With vdW-DF-cx, we obtain for ordered Sc0.75Al0.25N (I4/mmm, no. 139) ((001) biaxial strain, ε = -1%) a strain energy of 3.271 meV atom⁻¹ and a mean in-plane stress σ∥ (positive = tensile) of -4.773 GPa.
Calculations on SnZn4Se5 (Imm2) (+1% biaxial strain in the (001) plane, other dimensions held) with PET-OMat-S (machine-learned potential) yield a strain energy of 1.580 meV atom⁻¹ and a mean in-plane stress σ∥ (positive = tensile) of 0.955 GPa.
Calculations on TiSe2 (Pbcn) (-0.8% biaxial strain in the (001) plane) with rMS-RPBEl yield a strain energy of 1.223 meV atom⁻¹ and a mean in-plane stress σ∥ (positive = tensile) of -0.867 GPa.
With DFT (PBEsol), we obtain for BaTeSe2 (P4mm, no. 99) ((001) biaxial strain, ε = +1%) a strain energy of 2.700 meV atom⁻¹ and a mean in-plane stress σ∥ (positive = tensile) of 1.398 GPa.
Calculations on Al2In2NP3 (Pmm2, no. 25) (uniaxially strained by +3% along [010], zero transverse strain) with r2SCAN meta-GGA yield a strain energy of 9.411 meV atom⁻¹ and a uniaxial stress σ (positive in tension) of 4.883 GPa.
Calculations on RhAg2CsF6 (R-3, no. 148) (uniaxial [11-20] strain of -0.8%) with PET-OMat-S (machine-learned potential) yield a strain energy of 0.102 meV atom⁻¹ and a uniaxial stress σ (positive in tension) of -0.221 GPa.
With SevenNet-0+D3(BJ) (machine-learned potential), we obtain for Li2H4O2BrI (Pmm2, no. 25) (uniaxial [001] strain of +1%) a strain energy of 0.135 meV atom⁻¹ and a uniaxial stress σ (positive in tension) of 0.317 GPa.
With CHGNet 0.3.0+D3(BJ) (machine-learned potential), we obtain for ordered Sc0.6Al0.4N (R-3m, no. 166) ((0001) biaxial strain, ε = +2%) a strain energy of 8.147 meV atom⁻¹ and a mean in-plane stress σ∥ (positive = tensile) of 6.360 GPa.